Computed values

| Formula | Symmetry | Case | observed | Functional | Remark | Theoretical smallest valence-to-conduction band gap at the same k-point [eV] |
|---|---|---|---|---|---|---|
| SnGe4SeTe4 | #8 | (010) biaxial strain, ε = -2% | - | PBEsol | doubtful: the gap is so narrow that the bands may be crossed or inverted | 0.208 |
| Li2NbBiO6 | #146 | uniaxial strain ∥ [0001]: +2% | - | HSE06@PBE | - | 3.104 |
| Y2Sc5InN8 | C222 | - | - | LDA | - | 0.323 |
| Hf3SiO8 | #65 | - | - | revPBE | - | 2.855 |
| Al2AsSb | #31 | in the unit cell of Ga2AsSb | - | PBEsol | - | 0.770 |
| CaCdZnS3 | #156 | (0001) biaxial strain, ε = -2% | - | r2SCAN | - | 1.920 |
| FeAsS | #14 | (100) biaxial strain, ε = -4.5% | unstrained FeAsS (P21/c): band gap = 0.78 eV | HSEsol | doubtful | 1.679 |
| Pb3WS6 | #225 | in the unit cell of Ba3WS6 | - | r2SCAN | doubtful: the gap is so narrow that the bands may be crossed or inverted | 0.036 |